First-principles data

* Cu(111) (clean surface), reaction Ru(tmm)(CO)3 → Ru(tmm)(CO)2* + CO* (Ru(tmm)(CO)3 = tricarbonyl(trimethylenemethane)ruthenium) at a full inhibitor layer of acetylacetone (enol) (bound by Hacac → C5H7O2* + ½ H2; 2.7 per nm²), less one molecule per cell,, 1.48 nm² supercell, gas pressure 10 Pa: transition-state theory on optB88-vdW//r2SCAN+rVV10 (remark: not checked against measurements; an unconfirmed saddle; the inhibitors move aside, over an unknown barrier; the product can fall back, so it assumes a further step that takes 1 s; with estimated vibrations) log10 of the net rate per site in s⁻¹ at 150 °C, ignoring competing reactions -0.9, log10 of the net rate per site in s⁻¹ at 250 °C, ignoring competing reactions -3.2, log10 of the net rate per site in s⁻¹ at 350 °C, ignoring competing reactions -4.8
* amorphous HfO2 with 6.7 OH per nm², carrying the product of O-H* + MoO2Cl2 → O-MoO2Cl* + HCl, reaction MoO2Cl* + H2 → MoHO2* + HCl, 1.19 nm² cell, gas at 10 Pa: transition-state theory on HSE06-D3(BJ)//r2SCAN+rVV10 (remark: not checked against measurements; no saddle was found; one patch of a glass that a learned potential made) log10 of the net rate per site in s⁻¹ at 150 °C, ignoring competing reactions -11.9, log10 of the net rate per site in s⁻¹ at 250 °C, ignoring competing reactions -9.0, log10 of the net rate per site in s⁻¹ at 350 °C, ignoring competing reactions -7.0, log10 of the net rate per site in s⁻¹ at 450 °C, ignoring competing reactions -5.5
* amorphous SiO2 with 4.1 OH per nm², reaction O-H* + MoOCl4 → O-MoOCl3* + HCl at a full inhibitor layer of ethanol (bound by EtOH + OH* → C2H5O* + H2O; 3.4 per nm²), less one molecule per cell,, 1.45 nm² cell, gas at 10 Pa: transition-state theory on r2SCAN+rVV10 (remark: not checked against measurements; an unconfirmed saddle; one patch of a glass that a learned potential made; the separated products may be too high; the slab has a lower form; with estimated vibrations) log10 of the net rate per site in s⁻¹ at 250 °C, ignoring competing reactions 0.9, log10 of the net rate per site in s⁻¹ at 400 °C, ignoring competing reactions 0.5, log10 of the net rate per site in s⁻¹ at 550 °C, ignoring competing reactions 0.2
* Co(0001) (clean surface), reaction Ru(tmm)(CO)3 → C7H5O3Ru* + H* (by C-H scission; Ru(tmm)(CO)3 = tricarbonyl(trimethylenemethane)ruthenium) at a full inhibitor layer of acetic acid (bound by AcOH → C2H3O2* + ½ H2; 6.8 per nm²), 1.47 nm² supercell, gas pressure 10 Pa: transition-state theory on r2SCAN+rVV10 (remark: not checked against measurements; an unconfirmed saddle; assumes that the H is carried off; the inhibitors move aside, over an unknown barrier; with estimated vibrations) log10 of the net rate per site in s⁻¹ at 150 °C, ignoring competing reactions -29.5, log10 of the net rate per site in s⁻¹ at 250 °C, ignoring competing reactions -24.1, log10 of the net rate per site in s⁻¹ at 350 °C, ignoring competing reactions -20.5
* clean (100) surface of TiN, reaction [C4H9O3P]H* + HfCl4 → [C4H9O3P]HfCl3* + HCl at a full inhibitor layer of butylphosphonic acid (bound by BuPO3H2 → PC4H10O3* + ½ H2; 5.6 per nm²), less one molecule per cell,, 1.78 nm² supercell, gas pressure 10 Pa: transition-state theory on r2SCAN+rVV10 (remark: not checked against measurements; an unconfirmed saddle; the separated products may be too high; with estimated vibrations) log10 of the net rate per site in s⁻¹ at 150 °C, ignoring competing reactions -15.8, log10 of the net rate per site in s⁻¹ at 250 °C, ignoring competing reactions -12.9, log10 of the net rate per site in s⁻¹ at 350 °C, ignoring competing reactions -11.0
* non-crystalline Al2O3 with 7.2 surface OH groups per square nanometer, reaction [C6H5N]H* + HfCl4 → [C6H5N]HfCl3* + HCl at a full inhibitor layer of aniline (bound by aniline + OH* → C6H6N* + H2O; 4.5 per nm²), less one molecule per cell,, 1.11 nm² supercell, gas pressure 10 Pa: transition-state theory on r2SCAN+rVV10 (remark: not checked against measurements; one patch of a glass that a learned potential made; the slab has a lower form; with estimated vibrations) log10 of the net rate per site in s⁻¹ at 150 °C, ignoring competing reactions -7.2, log10 of the net rate per site in s⁻¹ at 250 °C, ignoring competing reactions -3.5, log10 of the net rate per site in s⁻¹ at 350 °C, ignoring competing reactions -2.5
* W(110) (clean surface), reaction HfCpCl3 → C5H4Cl3Hf* + H* (by C-H scission; HfCpCl3 = trichloro(cyclopentadienyl)hafnium) at a full inhibitor layer of acetic acid (bound by AcOH → C2H3O2* + ½ H2; 7.4 per nm²), 1.48 nm² supercell, gas pressure 10 Pa: transition-state theory on rev-vdW-DF2//r2SCAN+rVV10 (remark: not checked against measurements; from a constrained structure, not a true saddle; the final products' energy is unknown; the inhibitors move aside, over an unknown barrier; with estimated vibrations) log10 of the net rate per site in s⁻¹ at 150 °C, ignoring competing reactions -62.1, log10 of the net rate per site in s⁻¹ at 250 °C, ignoring competing reactions -50.6, log10 of the net rate per site in s⁻¹ at 350 °C, ignoring competing reactions -42.7
* amorphous Si3N4 with 4.3 NH2 and 4.3 NH per nm², reaction N-H* + Ru(EtCp)2 → N-Ru(EtCp)* + EtCpH (Ru(EtCp)2 = bis(ethylcyclopentadienyl)ruthenium) at a full inhibitor layer of dichlorodimethylsilane (bound by SiMe2Cl2 + H* → SiC2H6Cl* + HCl; 2.6 per nm²), 1.16 nm² cell, gas at 10 Pa: transition-state theory on optB88-vdW//r2SCAN+rVV10 (remark: not checked against measurements; a higher saddle may lie on the way; an unconfirmed saddle; its edge-sharing tetrahedra may be unusually reactive; one patch of a glass that a learned potential made; the separated products may be too high; the slab has a lower form; with estimated vibrations) log10 of the net rate per site in s⁻¹ at 150 °C, ignoring competing reactions -36.6, log10 of the net rate per site in s⁻¹ at 250 °C, ignoring competing reactions -29.9, log10 of the net rate per site in s⁻¹ at 350 °C, ignoring competing reactions -25.3
* bare Ru(0001), reaction Ru(chd)(CO)3 → C9H7O3Ru* + H* (by C-H scission; Ru(chd)(CO)3 = tricarbonyl(1,3-cyclohexadiene)ruthenium) at a full inhibitor layer of butanethiol (bound by BuSH → C4H9S* + ½ H2; 5.7 per nm²), 1.57 nm² cell, gas at 10 Pa: transition-state theory on rev-vdW-DF2//r2SCAN+rVV10 (remark: not checked against measurements; from a constrained structure, not a true saddle; the final products' energy is unknown; with estimated vibrations) log10 of the net rate per site in s⁻¹ at 150 °C, ignoring competing reactions -70.5, log10 of the net rate per site in s⁻¹ at 250 °C, ignoring competing reactions -57.8, log10 of the net rate per site in s⁻¹ at 350 °C, ignoring competing reactions -49.2
* bare Mo(110), reaction Hf(NMe2)4 → C8H23HfN4* + H* (by C-H scission; Hf(NMe2)4 = tetrakis(dimethylamido)hafnium) at a full inhibitor layer of 3-hexyne (bound by hexyne → C6H9* + ½ H2; 3.3 per nm²), less one molecule per cell,, 1.54 nm² cell, gas at 10 Pa: transition-state theory on rev-vdW-DF2//r2SCAN+rVV10 (remark: not checked against measurements; assumes that the H is carried off; with estimated vibrations) log10 of the net rate per site in s⁻¹ at 150 °C, ignoring competing reactions -4.5, log10 of the net rate per site in s⁻¹ at 250 °C, ignoring competing reactions -4.9, log10 of the net rate per site in s⁻¹ at 350 °C, ignoring competing reactions -5.1
* native oxide of tungsten, modeled as amorphous WO3 with 4.1 OH per nm², reaction O-[C3H9Si]* + Ru(EtCp)2 → O-Ru(EtCp)* + [C3H9Si]EtCp (Ru(EtCp)2 = bis(ethylcyclopentadienyl)ruthenium) at a full inhibitor layer of (dimethylamino)trimethylsilane (bound by SiMe3(NMe2) + H* → SiC3H9* + C2H7N; 2.7 per nm²), 1.46 nm² supercell, gas pressure 10 Pa: transition-state theory on optB88-vdW//r2SCAN+rVV10 (remark: not checked against measurements; from a constrained structure, not a true saddle; one patch of a glass that a learned potential made; the final products' energy is unknown; with estimated vibrations) log10 of the net rate per site in s⁻¹ at 150 °C, ignoring competing reactions -50.7, log10 of the net rate per site in s⁻¹ at 250 °C, ignoring competing reactions -41.2, log10 of the net rate per site in s⁻¹ at 350 °C, ignoring competing reactions -34.8
* hydroxylated m-ZrO2(-111) surface (4.5 bridging OH/nm²), reaction OH* + BuSH → SBu* + H2O (BuSH = butanethiol), 1.33 nm² supercell, gas pressure 10 Pa: transition-state theory on HSE06-D3(BJ)//r2SCAN+rVV10 (remark: r2SCAN+rVV10 missed its lab check on sticking probabilities; includes a rearrangement of the surface; no saddle was found) log10 of the net rate per site in s⁻¹ at 150 °C, ignoring competing reactions 4.4, log10 of the net rate per site in s⁻¹ at 250 °C, ignoring competing reactions 4.4, log10 of the net rate per site in s⁻¹ at 350 °C, ignoring competing reactions 4.3, log10 of the net rate per site in s⁻¹ at 450 °C, ignoring competing reactions 4.3